Relaxed structures from a DFT study of a Si vacancy near the interface of SiO2 on Si0.75Ge0.25(110) strained to Si

They can include metastable forms and reference structures, such as a clean host or a free molecule. Learned potentials proposed many of the starting structures, and made any amorphous part.

A periodic cell (Ge24H6O73Si127, charge -4), relaxed in r2SCAN:
230
Lattice="10.8886 0 0 0 11.5491 0 -0.1192 0.8476 31.2664" pbc="T T T"
Si 1.502 4.105 0.574
Si 1.49 0.332 0.656
Si 7.95 2.165 0.66
Si 2.863 6.043 0.717
Si 7.974 6.083 0.658
Si 1.465 7.907 0.687
Si 2.897 2.212 0.807
Si 2.728 9.891 0.75
Si 8.077 9.941 0.837
Si 6.636 0.226 0.881
Si 6.694 4.137 0.872
Si 6.715 8.04 0.874
Si 0.01 0.313 2.533
Si 9.495 2.207 2.473
Si 0.021 4.124 2.479
Si 9.495 6.028 2.495
Ge 0.018 7.957 2.604
Si 9.541 9.934 2.649
Si 4.029 6.051 2.747
Si 3.991 9.914 2.738
Si 5.357 0.255 2.814
Si 4.048 2.187 2.817
Ge 5.412 4.129 2.848
Ge 5.399 8.001 2.827
Si 8.182 2.194 4.498
Si 1.28 4.165 4.527
Si 8.208 6.044 4.54
Si 1.232 0.281 4.583
Si 2.67 6.049 4.646
Ge 8.195 9.911 4.646
Si 6.792 0.299 4.658
Ge 2.619 2.206 4.684
Si 6.867 4.126 4.702
Si 6.832 7.949 4.711
Si 1.302 7.95 4.658
Ge 2.648 9.913 4.686
Ge 9.458 2.176 6.537
Si 9.5 6.088 6.518
Si 5.473 0.266 6.617
Si 10.861 0.257 6.559
Ge 4.079 2.215 6.644
Si 5.483 4.148 6.608
Ge -0.009 4.152 6.551
Si 4.088 6.048 6.552
Si -0.023 7.982 6.6
Si 5.445 7.978 6.614
Si 4.092 9.906 6.616
Si 9.518 9.9 6.632
Ge 1.345 0.272 8.529
Si 8.15 2.196 8.546
Si 1.341 4.117 8.546
Ge 2.735 6.054 8.533
Ge 8.133 6.062 8.485
Si 1.345 8.001 8.529
Si 6.795 0.28 8.561
Si 2.71 2.227 8.593
Si 6.78 4.098 8.557
Si 6.757 8.012 8.574
Si 2.745 9.882 8.555
Si 8.152 9.907 8.554
Si -0.027 0.296 10.5
Si 4.018 2.209 10.536
Si 9.476 2.192 10.486
Si -0.003 4.07 10.477
Si 4.091 6.076 10.503
Ge 9.552 6.053 10.473
Si 0.014 8.025 10.486
Si 5.424 7.995 10.528
Si 4.037 9.882 10.535
Si 9.52 9.92 10.48
Ge 5.429 11.827 10.544
Ge 5.454 4.117 10.553
Si 2.641 2.194 12.443
Ge 2.645 6.033 12.402
Si 6.858 0.371 12.472
Si 6.878 4.013 12.482
Si 1.24 4.09 12.485
Ge 8.131 6.042 12.462
Si 1.318 8.029 12.461
Si 6.765 8.001 12.47
Si 2.671 9.947 12.465
Ge 8.161 9.921 12.458
Si 1.26 11.838 12.481
Ge 8.471 2.187 12.701
Si 4.058 2.171 14.332
Si 10.64 3.842 14.322
Si 9.614 5.987 14.334
Ge 10.591 0.633 14.373
Si 5.458 4.06 14.357
Ge 4.113 6.052 14.36
Si 5.412 8.039 14.41
Si 10.815 7.994 14.376
Si 4.04 9.946 14.41
Si 9.557 9.968 14.41
Si 5.452 11.838 14.366
Ge 8.464 2.184 15.96
Si 1.379 4.096 16.072
Si 6.844 4 16.249
Ge 8.081 6.038 16.181
Si 8.072 9.935 16.248
Si 2.727 2.176 16.264
Si 2.697 6.002 16.271
Ge 1.323 7.978 16.345
Si 1.278 11.867 16.265
Si 6.834 11.921 16.283
Si 6.714 8.024 16.387
Si 2.674 9.965 16.369
Si 0.184 4.162 18.035
Si 9.525 5.925 18.039
Si 9.615 2.321 18.104
Si 9.417 9.997 18.144
Si 4.114 2.191 18.183
Si 5.483 4.097 18.167
Si 4.051 5.967 18.173
Si 10.656 7.982 18.219
Si -0.028 11.847 18.233
Si 5.455 11.803 18.184
Si 5.275 7.949 18.328
Si 3.987 9.988 18.357
H 3.234 2.209 19.398
O 8.652 2.742 19.411
O 8.637 5.506 19.394
O 1.033 4.339 19.485
O 6.391 4.117 19.576
O 3.162 5.939 19.584
O 8.536 10.112 19.567
O 6.39 11.723 19.573
O 0.819 11.603 19.661
O 6.101 7.679 19.788
O 3.099 10.248 19.77
Si 7.97 4.12 19.901
Si 1.917 5.336 20.393
Si 7.423 10.86 20.44
Si 0.276 7.921 20.482
Si 1.741 10.642 20.561
O 1.05 6.568 20.995
O 1.03 9.263 21.045
H 9.856 7.915 21.179
Si 6.126 8.195 21.295
O 6.681 9.713 21.338
O 8.212 4.123 21.498
O 8.084 11.885 21.526
O 2.471 4.514 21.686
O 4.652 8.223 22.006
O 1.944 11.435 21.978
O 6.988 7.217 22.304
O 3.096 2.101 22.61
O 4.946 3.986 22.588
Si 3.344 3.698 22.725
Si 8.711 4.592 22.924
Si 7.695 0.827 23
O 6.597 2.004 23.03
O 9.19 6.146 23.032
Si 2.082 0.971 23.151
O 9.958 3.709 23.441
Si 8.11 7.273 23.476
Si 6.084 3.417 23.6
Si 4.478 8.335 23.6
O 0.702 1.673 23.658
O 8.443 8.867 23.666
O 9.023 1.266 23.797
O 7.373 4.367 23.846
O 7.02 11.165 23.809
O 3.253 9.297 23.988
H 0.435 9.614 24.121
Si 10.202 2.291 24.175
O 4.131 6.869 24.224
O 2.933 4.062 24.27
O 5.843 8.91 24.277
Si 7.249 9.706 24.412
O 2.674 11.774 24.476
O 7.819 6.86 25.047
O 0.835 9.877 24.953
Si 2.412 10.255 24.981
O 5.342 3.274 25.05
Si 3.893 3.801 25.553
Si 3.604 6.697 25.748
O 10.12 2.549 25.787
O 2.002 6.947 25.84
O 7.621 9.919 25.976
O 10.273 7.153 26.135
O 9.05 4.888 26.344
O 4.003 5.234 26.315
Si 8.794 6.486 26.286
O 3.263 2.684 26.52
O 2.885 10.048 26.522
H 6.679 12.243 26.491
O 4.352 7.84 26.6
Si 0.799 7.059 26.913
Si 9.459 3.45 26.96
Si 6.791 10.877 27
O 5.334 10.248 27.198
Si 4.075 9.272 27.301
O 8.13 2.801 27.634
O 8.115 7.051 27.638
O 1.376 1.323 27.798
O 0.875 5.783 27.884
O 1.024 8.321 27.885
Si 2.654 2.295 27.954
O 10.481 3.607 28.21
O 7.501 10.881 28.45
O 9.879 12.036 28.568
O 2.181 3.655 28.698
O 9.703 9.437 28.727
Si 0.798 4.489 28.827
O 3.744 1.5 28.852
O 7.376 4.96 28.91
O 3.857 8.897 28.862
Si 7.447 3.361 29.001
Si 7.415 6.559 29.007
Si 0.555 12.136 28.98
O 5.92 2.854 29.072
O 5.904 7.149 29.085
Si 0.381 9.191 29.069
O 1.133 10.627 29.119
Si 8.949 10.818 29.119
Si 4.799 2.081 29.939
Si 4.764 7.998 29.877
O 8.301 2.917 30.309
O 8.306 6.989 30.297
O 0.689 1.344 30.399
O 0.568 4.885 30.372
O 0.511 8.523 30.527
O 3.776 6.994 30.67
O 8.861 10.91 30.717
O 5.528 0.926 30.796
O 3.982 3.068 30.918
O 5.53 9.01 30.868
H 3.543 10.755 30.866
H 5.613 5.032 31.007

A periodic cell (Ge24H6O73Si127, charge -4), relaxed in r2SCAN:
230
Lattice="10.8886 0 0 0 11.5491 0 -0.1192 0.8476 31.2664" pbc="T T T"
Si 1.511 4.123 0.58
Si 8 6.102 0.646
Si 1.5 0.347 0.66
Si 7.947 2.192 0.664
Si 2.871 6.062 0.712
Si 1.468 7.923 0.692
Si 2.738 9.905 0.747
Si 2.906 2.23 0.808
Si 8.081 9.957 0.842
Si 6.642 0.243 0.879
Si 6.7 4.168 0.869
Si 6.727 8.05 0.872
Si 0.009 0.327 2.535
Si 9.504 2.229 2.483
Si 0.028 4.151 2.482
Si 9.493 6.048 2.485
Ge 0.022 7.968 2.603
Si 4.036 6.071 2.742
Si 3.999 9.928 2.736
Si 9.547 9.945 2.651
Si 5.359 0.274 2.808
Si 4.052 2.209 2.822
Ge 5.42 4.149 2.849
Ge 5.411 8.017 2.825
Si 8.174 2.219 4.505
Si 1.281 4.185 4.531
Si 8.238 6.066 4.55
Si 1.241 0.296 4.579
Si 6.799 0.313 4.648
Si 2.677 6.069 4.64
Ge 8.195 9.921 4.641
Ge 2.62 2.226 4.689
Si 6.875 4.162 4.703
Si 1.297 7.963 4.659
Si 6.839 7.956 4.712
Ge 2.647 9.921 4.676
Si 10.846 0.264 6.547
Ge 9.477 2.205 6.531
Ge -0.02 4.203 6.544
Si 4.098 6.067 6.545
Si 5.463 0.271 6.589
Ge 4.099 2.241 6.637
Si 5.505 4.178 6.619
Si 9.44 6.11 6.584
Si 5.464 7.986 6.628
Si 10.86 7.971 6.601
Si 4.093 9.905 6.605
Si 9.521 9.894 6.627
Ge 1.348 0.289 8.51
Si 6.817 0.28 8.508
Si 8.119 2.228 8.52
Si 6.86 4.213 8.531
Ge 2.69 6.072 8.488
Si 2.708 9.864 8.52
Si 8.148 9.89 8.547
Si 2.671 2.273 8.552
Si 1.283 4.145 8.566
Si 6.825 7.938 8.557
Si 1.277 8.005 8.576
Ge 8.396 6.087 8.778
Si 9.552 2.28 10.398
Ge 10.594 4.512 10.408
Si 4.081 6.099 10.433
Si 10.69 7.709 10.425
Si 9.598 9.811 10.416
Ge 5.392 11.83 10.447
Si 10.794 11.827 10.444
Si 4.015 2.236 10.469
Ge 5.443 4.145 10.466
Si 5.45 7.994 10.485
Si 4.04 9.862 10.472
Ge 8.357 6.074 11.997
Si 8.118 2.235 12.275
Si 1.263 4.129 12.267
Ge 2.64 6.082 12.337
Si 1.244 8.032 12.301
Ge 8.152 9.883 12.34
Si 1.348 11.824 12.328
Si 2.651 2.233 12.383
Si 6.852 4.206 12.401
Si 6.809 7.911 12.42
Si 2.676 9.889 12.404
Si 6.801 11.85 12.386
Ge 9.524 2.25 14.205
Si 0.005 4.197 14.248
Si 9.472 6.079 14.162
Si 4.063 2.19 14.276
Si 5.435 4.09 14.279
Ge 4.104 6.087 14.294
Si -0.043 7.968 14.288
Si 5.44 8.05 14.347
Si 9.484 9.867 14.333
Ge 0.003 11.795 14.316
Si 5.421 11.837 14.298
Si 4.036 9.929 14.358
Si 1.446 4.118 16.121
Ge 8.099 6.074 16.132
Si 2.769 2.182 16.229
Ge 8.205 2.214 16.235
Si 6.744 4.117 16.226
Si 2.729 6.05 16.234
Si 8.085 9.919 16.235
Si 6.763 11.842 16.234
Ge 1.298 7.987 16.305
Si 2.706 9.937 16.347
Si 1.343 11.862 16.31
Si 6.693 8.029 16.355
Si 0.187 4.21 18.036
Si 9.508 5.951 18.012
Si 9.663 2.34 18.143
Si 9.41 9.986 18.144
Si 4.114 2.199 18.175
Si 5.452 4.125 18.187
Si 4.032 5.999 18.17
Si 10.665 7.985 18.209
Si -0.037 11.831 18.233
Si 5.449 11.811 18.181
Si 5.285 7.961 18.323
Si 3.993 9.989 18.346
H 3.22 2.196 19.378
O 8.648 2.76 19.398
O 8.618 5.518 19.361
O 1.02 4.358 19.492
O 6.407 11.745 19.547
O 6.385 4.119 19.576
O 3.129 5.974 19.567
O 8.528 10.119 19.56
O 0.84 11.619 19.634
O 6.09 7.693 19.788
O 3.127 10.289 19.757
Si 7.965 4.14 19.898
Si 1.904 5.359 20.4
Si 7.419 10.874 20.438
Si 0.274 7.943 20.478
Si 1.763 10.664 20.551
O 1.028 6.583 21
O 1.06 9.277 20.998
H 9.856 7.964 21.174
Si 6.108 8.213 21.298
O 6.66 9.734 21.32
O 8.23 4.141 21.485
O 8.077 11.905 21.514
O 2.475 4.537 21.678
O 4.633 8.246 22.002
O 1.962 11.467 21.952
O 6.973 7.234 22.297
O 3.09 2.123 22.6
O 4.941 4.005 22.577
Si 3.341 3.716 22.725
Si 8.713 4.613 22.92
Si 7.69 0.849 22.993
O 6.591 2.026 23.013
O 9.182 6.171 23.008
Si 2.076 0.988 23.143
O 9.959 3.734 23.438
Si 8.1 7.291 23.469
O 0.697 1.696 23.636
Si 6.078 3.437 23.594
Si 4.456 8.357 23.601
O 8.424 8.884 23.652
O 9.016 1.298 23.782
O 7.369 4.388 23.827
O 7.013 11.184 23.792
O 3.217 9.301 23.989
Si 10.202 2.31 24.172
O 4.12 6.885 24.216
O 2.928 4.082 24.265
O 5.826 8.939 24.262
Si 7.236 9.728 24.404
O 2.674 11.799 24.467
H 0.405 9.195 24.787
O 0.797 10.068 24.85
O 5.336 3.299 25.041
O 7.828 6.871 25.036
Si 2.395 10.286 24.977
Si 3.886 3.82 25.553
Si 3.602 6.722 25.746
O 10.121 2.565 25.78
O 1.998 6.985 25.84
O 7.619 9.938 25.963
O 10.287 7.188 26.119
O 9.079 4.911 26.333
O 3.991 5.255 26.309
Si 8.805 6.505 26.282
H 6.698 0.718 26.481
O 3.258 2.7 26.513
O 2.885 10.054 26.51
O 4.362 7.865 26.583
Si 0.802 7.065 26.931
Si 9.466 3.466 26.961
Si 6.797 10.901 26.995
O 5.333 10.281 27.17
Si 4.083 9.295 27.294
O 8.134 2.825 27.628
O 8.122 7.075 27.622
O 1.381 1.34 27.798
O 0.874 5.783 27.879
O 1.019 8.337 27.884
Si 2.66 2.307 27.955
O 10.491 3.614 28.206
O 7.505 10.895 28.44
O 9.882 12.055 28.565
O 2.19 3.671 28.692
O 9.706 9.458 28.716
O 3.759 1.516 28.839
Si 0.803 4.493 28.837
O 3.869 8.92 28.85
O 7.38 4.983 28.878
Si 7.451 3.387 29.001
Si 7.414 6.582 28.993
Si 0.557 12.154 28.984
O 5.925 2.876 29.063
O 5.902 7.169 29.057
Si 0.381 9.211 29.076
O 1.136 10.644 29.108
Si 8.951 10.838 29.12
Si 4.809 2.098 29.936
Si 4.772 8.015 29.871
O 8.307 2.952 30.308
O 8.309 7.015 30.271
O 0.691 1.36 30.401
O 0.57 4.896 30.373
O 0.513 8.539 30.525
O 3.775 7.013 30.653
O 8.864 10.928 30.714
O 5.544 0.943 30.782
O 3.985 3.082 30.908
O 5.547 9.021 30.856
H 3.544 10.774 30.854
H 5.625 5.051 30.997

A periodic cell (Ge24H6O73Si127, charge -3, net moment 1 μB), relaxed in r2SCAN:
230
Lattice="10.8886 0 0 0 11.5491 0 -0.1192 0.8476 31.2664" pbc="T T T"
Si 1.494 4.113 0.582
Si 1.478 0.34 0.663
Si 7.937 2.177 0.66
Si 2.851 6.055 0.711
Si 7.958 6.093 0.659
Si 1.449 7.916 0.69
Si 2.714 9.9 0.75
Si 2.888 2.219 0.808
Si 8.063 9.953 0.839
Si 6.624 0.237 0.878
Si 6.676 4.146 0.863
Si 6.7 8.051 0.873
Si -0.01 0.327 2.547
Si 9.475 2.224 2.489
Si 0.005 4.139 2.492
Si 9.475 6.042 2.497
Ge -0.002 7.969 2.602
Si 4.011 6.065 2.744
Si 3.975 9.928 2.739
Si 9.524 9.947 2.655
Si 5.343 0.268 2.809
Si 4.033 2.2 2.82
Ge 5.394 4.143 2.839
Ge 5.382 8.014 2.825
Si 8.165 2.217 4.52
Si 1.259 4.175 4.542
Si 8.182 6.064 4.539
Si 1.214 0.297 4.6
Si 2.651 6.06 4.642
Si 1.283 7.962 4.646
Ge 8.172 9.929 4.647
Si 6.772 0.321 4.654
Ge 2.601 2.221 4.684
Si 6.843 4.141 4.692
Si 6.804 7.973 4.715
Ge 2.623 9.926 4.68
Si 4.074 6.053 6.545
Si 9.491 6.093 6.509
Si 5.45 0.281 6.606
Si 10.824 0.299 6.575
Ge 4.059 2.228 6.638
Ge 9.386 2.191 6.604
Ge 10.851 4.139 6.562
Si 5.476 4.154 6.606
Si 5.403 8.002 6.619
Si 10.846 7.997 6.587
Si 4.044 9.946 6.623
Si 9.509 9.922 6.627
Si 6.836 0.357 8.498
Si 6.841 4.017 8.504
Ge 2.688 6.047 8.502
Ge 8.117 6.041 8.47
Si 1.341 8.028 8.508
Si 6.768 8.017 8.544
Si 8.13 9.939 8.541
Ge 1.192 0.362 8.634
Si 2.654 2.248 8.567
Si 1.266 4.125 8.599
Si 2.661 9.961 8.554
Si 8.309 2.18 8.778
Si 10.672 3.786 10.428
Ge 5.456 4.105 10.45
Ge 9.636 5.989 10.391
Si 4.099 6.071 10.431
Si -0.018 8.055 10.431
Si 9.552 10.016 10.432
Ge 5.433 11.82 10.447
Si 4.018 2.2 10.47
Si 5.419 7.992 10.479
Si 4.033 9.889 10.473
Si 10.506 0.656 10.575
Si 8.488 2.054 11.896
Si 6.963 3.927 12.302
Si 1.28 4.106 12.25
Ge 2.671 6.043 12.332
Ge 8.154 6 12.331
Si 1.272 11.844 12.296
Si 6.875 0.35 12.364
Si 2.657 2.198 12.384
Si 1.325 8.027 12.377
Si 6.769 7.956 12.418
Si 2.674 9.942 12.396
Ge 8.152 9.882 12.365
Ge 9.499 2.198 14.113
Si 5.526 4.02 14.22
Si 0.025 4.117 14.242
Si 4.088 2.165 14.26
Ge 4.159 6.021 14.27
Si 9.549 6.038 14.268
Si -0.021 7.968 14.32
Si 4.055 9.93 14.341
Si 9.506 9.866 14.347
Ge 0.034 11.793 14.34
Si 5.465 11.827 14.262
Si 5.434 8.019 14.362
Si 1.473 4.084 16.108
Si 2.81 2.16 16.225
Ge 8.24 2.184 16.194
Si 6.767 4.072 16.21
Si 2.774 6.002 16.213
Ge 8.097 6.045 16.168
Si 8.1 9.902 16.241
Si 6.777 11.825 16.219
Ge 1.348 7.952 16.31
Si 2.744 9.912 16.343
Si 1.383 11.837 16.317
Si 6.706 8.014 16.362
Si 0.211 4.184 18.023
Si 9.54 5.931 18.022
Si 9.685 2.319 18.122
Si 9.437 9.969 18.142
Si 4.142 2.174 18.178
Si 5.478 4.097 18.179
Si 4.058 5.969 18.163
Si 10.696 7.967 18.203
Si -0.005 11.813 18.232
Si 5.478 11.786 18.176
Si 5.299 7.935 18.334
Si 4.017 9.969 18.353
H 3.237 2.172 19.372
O 8.671 2.74 19.373
O 8.658 5.498 19.369
O 1.045 4.327 19.473
O 3.143 5.946 19.548
O 6.448 11.718 19.526
O 6.42 4.105 19.556
O 8.569 10.102 19.564
O 0.85 11.595 19.641
O 3.139 10.278 19.749
O 6.102 7.66 19.792
Si 7.996 4.117 19.898
Si 1.923 5.329 20.39
Si 7.448 10.851 20.438
Si 0.297 7.919 20.477
Si 1.779 10.644 20.558
O 1.044 6.552 20.983
O 1.087 9.248 20.993
H 9.873 7.939 21.159
Si 6.118 8.19 21.303
O 6.679 9.708 21.304
O 8.258 4.109 21.481
O 8.09 11.886 21.515
O 2.491 4.508 21.664
O 4.641 8.233 21.999
O 1.972 11.446 21.956
O 6.978 7.211 22.302
O 3.093 2.1 22.6
O 4.948 3.98 22.571
Si 3.349 3.692 22.724
Si 8.722 4.591 22.923
Si 7.697 0.827 22.997
O 6.596 2.003 23.012
O 9.184 6.151 23.012
Si 2.079 0.969 23.15
O 9.966 3.715 23.448
Si 8.101 7.268 23.48
O 0.7 1.677 23.639
Si 6.08 3.413 23.594
Si 4.457 8.341 23.601
O 8.426 8.861 23.661
O 9.02 1.277 23.787
O 7.37 4.368 23.819
O 7.017 11.159 23.786
O 3.218 9.287 23.984
Si 10.205 2.29 24.18
O 4.114 6.87 24.215
O 2.931 4.065 24.259
O 5.827 8.919 24.262
Si 7.237 9.708 24.41
O 2.675 11.78 24.473
H 0.397 9.179 24.792
O 0.794 10.05 24.842
O 5.335 3.278 25.039
O 7.826 6.849 25.047
Si 2.392 10.265 24.976
Si 3.885 3.803 25.551
Si 3.601 6.705 25.748
O 10.119 2.545 25.788
O 1.998 6.971 25.852
O 7.611 9.924 25.969
O 10.285 7.173 26.125
O 9.075 4.895 26.341
O 3.991 5.237 26.307
Si 8.805 6.489 26.293
O 3.249 2.688 26.514
O 2.876 10.028 26.509
H 6.682 12.253 26.476
O 4.366 7.845 26.585
Si 0.798 7.052 26.939
Si 9.46 3.449 26.965
Si 6.784 10.89 26.995
O 5.323 10.266 27.177
Si 4.077 9.275 27.293
O 8.122 2.813 27.629
O 8.128 7.059 27.64
O 1.369 1.328 27.804
O 0.864 5.773 27.892
O 1.008 8.325 27.894
Si 2.648 2.297 27.954
O 10.479 3.598 28.216
O 7.489 10.892 28.444
O 9.867 12.048 28.57
O 2.179 3.658 28.7
O 9.689 9.45 28.72
O 3.745 1.506 28.842
Si 0.791 4.479 28.842
O 3.856 8.898 28.849
O 7.378 4.972 28.899
Si 7.44 3.373 29.001
Si 7.416 6.569 29.008
Si 0.543 12.145 28.987
O 5.911 2.871 29.069
O 5.906 7.162 29.079
Si 0.364 9.202 29.078
O 1.12 10.635 29.121
Si 8.936 10.831 29.12
Si 4.794 2.09 29.935
Si 4.76 8.005 29.874
O 8.293 2.93 30.309
O 8.303 6.998 30.3
O 0.671 1.351 30.408
O 0.554 4.88 30.381
O 0.487 8.533 30.533
O 3.767 7.003 30.664
O 8.849 10.917 30.717
O 5.526 0.935 30.786
O 3.97 3.07 30.915
O 5.52 9.021 30.864
H 3.528 10.768 30.864
H 5.602 5.038 30.992

A periodic cell (Ge24H6O73Si127, charge -3, net moment 1 μB), relaxed in r2SCAN:
230
Lattice="10.8886 0 0 0 11.5491 0 -0.1192 0.8476 31.2664" pbc="T T T"
Si 1.511 4.12 0.572
Si 7.991 6.102 0.639
Si 1.498 0.346 0.652
Si 7.944 2.189 0.657
Si 2.869 6.06 0.705
Si 1.469 7.923 0.681
Si 2.735 9.905 0.737
Si 2.905 2.228 0.8
Si 8.081 9.957 0.833
Si 6.641 0.241 0.871
Si 6.696 4.164 0.862
Si 6.722 8.052 0.864
Si 0.011 0.328 2.533
Si 9.5 2.226 2.479
Si 0.026 4.146 2.475
Si 9.497 6.047 2.471
Ge 0.022 7.969 2.594
Si 9.546 9.946 2.646
Si 4.035 6.069 2.736
Si 3.997 9.928 2.725
Si 5.358 0.272 2.801
Si 4.051 2.206 2.813
Ge 5.415 4.146 2.84
Ge 5.406 8.017 2.817
Si 8.167 2.216 4.499
Si 1.283 4.184 4.52
Si 8.225 6.064 4.519
Si 1.248 0.298 4.575
Si 6.79 0.309 4.644
Si 2.677 6.066 4.633
Si 1.303 7.964 4.643
Ge 8.19 9.92 4.632
Ge 2.627 2.232 4.683
Si 6.868 4.159 4.692
Si 6.833 7.956 4.701
Ge 2.65 9.921 4.668
Si 10.848 0.266 6.538
Ge 9.475 2.202 6.518
Ge -0.022 4.197 6.526
Si 4.092 6.063 6.542
Si 9.445 6.109 6.532
Si 5.445 0.27 6.583
Ge 4.1 2.252 6.636
Si 5.521 4.188 6.623
Si 5.462 7.98 6.621
Si 10.852 7.972 6.571
Si 4.084 9.896 6.603
Si 9.518 9.9 6.615
Ge 1.353 0.284 8.498
Si 6.796 0.293 8.499
Si 8.117 2.226 8.505
Si 6.892 4.232 8.535
Ge 2.686 6.054 8.491
Si 1.26 7.976 8.548
Si 2.698 9.851 8.525
Si 8.127 9.909 8.522
Si 2.677 2.268 8.552
Si 1.272 4.13 8.555
Si 6.825 7.946 8.551
Ge 8.432 6.125 8.725
Si 9.53 2.228 10.395
Ge 10.594 4.401 10.408
Si 4.082 6.1 10.431
Si 10.678 7.828 10.426
Si 9.53 9.865 10.417
Ge 5.384 11.831 10.445
Si 10.823 11.818 10.442
Si 4.024 2.246 10.467
Ge 5.46 4.158 10.461
Si 5.457 7.993 10.482
Si 4.037 9.856 10.471
Ge 8.405 6.114 12.057
Si 8.12 2.232 12.286
Si 1.256 4.114 12.278
Ge 2.639 6.064 12.333
Si 1.228 8.002 12.331
Si 1.352 11.818 12.338
Si 2.659 2.228 12.381
Si 6.886 4.226 12.383
Si 6.81 7.922 12.422
Si 2.667 9.876 12.396
Ge 8.133 9.904 12.365
Si 6.78 11.863 12.392
Ge 9.523 2.246 14.217
Si 9.479 6.077 14.22
Si 4.071 2.204 14.272
Si 5.457 4.103 14.268
Si 0.005 4.191 14.266
Ge 4.102 6.085 14.294
Si -0.047 7.97 14.323
Si 9.485 9.872 14.344
Ge 0.007 11.797 14.324
Si 5.406 11.836 14.303
Si 5.442 8.045 14.35
Si 4.029 9.919 14.355
Si 1.45 4.117 16.13
Si 2.782 2.191 16.23
Ge 8.2 2.211 16.242
Si 6.739 4.114 16.231
Si 2.732 6.049 16.237
Ge 8.088 6.072 16.165
Si 8.082 9.919 16.242
Si 6.756 11.839 16.235
Ge 1.306 7.989 16.323
Si 2.712 9.938 16.35
Si 1.355 11.868 16.31
Si 6.689 8.03 16.363
Si 0.188 4.21 18.044
Si 9.512 5.953 18.032
Si 9.663 2.341 18.149
Si 9.413 9.988 18.147
Si 4.115 2.197 18.185
Si 5.449 4.124 18.196
Si 4.032 6 18.176
Si 10.668 7.987 18.219
Si -0.031 11.832 18.233
Si 5.452 11.811 18.188
Si 5.285 7.96 18.333
Si 3.997 9.99 18.353
H 3.208 2.19 19.376
O 8.65 2.762 19.4
O 8.63 5.519 19.38
O 1.023 4.354 19.494
O 6.419 11.747 19.541
O 6.393 4.123 19.572
O 3.118 5.981 19.561
O 8.537 10.125 19.561
O 0.844 11.614 19.63
O 6.092 7.692 19.789
O 3.126 10.289 19.754
Si 7.969 4.14 19.912
Si 1.905 5.358 20.406
Si 7.426 10.877 20.443
Si 0.276 7.944 20.492
Si 1.766 10.665 20.557
O 1.024 6.578 21.003
O 1.066 9.276 21
H 9.854 7.969 21.176
Si 6.11 8.213 21.303
O 6.662 9.733 21.313
O 8.227 4.135 21.496
O 8.081 11.908 21.515
O 2.487 4.537 21.675
O 1.966 11.473 21.949
O 4.634 8.247 22
O 6.976 7.234 22.296
O 3.095 2.124 22.597
O 4.948 4.006 22.579
Si 3.348 3.716 22.728
Si 8.716 4.612 22.93
Si 7.694 0.849 22.998
O 6.596 2.027 23.014
O 9.182 6.171 23.009
Si 2.082 0.991 23.146
O 9.964 3.733 23.44
Si 8.101 7.291 23.472
O 0.703 1.698 23.635
Si 6.081 3.436 23.6
Si 4.455 8.358 23.602
O 8.424 8.884 23.654
O 9.022 1.295 23.784
O 7.372 4.387 23.838
O 7.014 11.183 23.79
O 3.215 9.3 23.987
Si 10.207 2.309 24.173
O 4.121 6.885 24.215
O 2.93 4.082 24.265
O 5.825 8.939 24.259
Si 7.236 9.728 24.407
O 2.68 11.799 24.466
H 0.394 9.207 24.811
O 0.795 10.077 24.847
O 5.337 3.294 25.044
O 7.829 6.87 25.039
Si 2.395 10.286 24.976
Si 3.887 3.82 25.555
Si 3.604 6.721 25.746
O 10.126 2.563 25.781
O 2 6.983 25.842
O 7.614 9.94 25.966
O 10.289 7.188 26.119
O 9.082 4.91 26.334
O 3.994 5.255 26.31
Si 8.808 6.505 26.281
H 6.688 0.719 26.482
O 3.256 2.701 26.515
O 2.882 10.052 26.509
O 4.364 7.863 26.584
Si 0.804 7.064 26.931
Si 9.469 3.465 26.959
Si 6.791 10.903 26.996
O 5.33 10.28 27.181
Si 4.081 9.293 27.293
O 8.135 2.825 27.626
O 8.126 7.073 27.624
O 1.379 1.339 27.8
O 0.874 5.785 27.884
O 1.019 8.337 27.884
Si 2.658 2.307 27.955
O 10.49 3.612 28.208
O 7.501 10.9 28.443
O 9.879 12.056 28.563
O 2.188 3.668 28.7
O 9.702 9.457 28.716
O 3.756 1.515 28.841
Si 0.802 4.492 28.835
O 3.861 8.913 28.849
O 7.381 4.981 28.888
Si 7.454 3.384 28.998
Si 7.417 6.58 28.992
Si 0.553 12.154 28.981
O 5.929 2.872 29.066
O 5.907 7.169 29.063
Si 0.377 9.211 29.072
O 1.131 10.644 29.116
Si 8.949 10.838 29.115
Si 4.809 2.095 29.932
Si 4.77 8.014 29.866
O 8.309 2.949 30.308
O 8.311 7.013 30.275
O 0.683 1.36 30.402
O 0.565 4.893 30.374
O 0.506 8.538 30.525
O 3.779 7.009 30.655
O 8.867 10.928 30.712
O 5.539 0.938 30.782
O 3.99 3.079 30.912
O 5.539 9.023 30.856
H 3.548 10.775 30.85
H 5.616 5.049 30.995
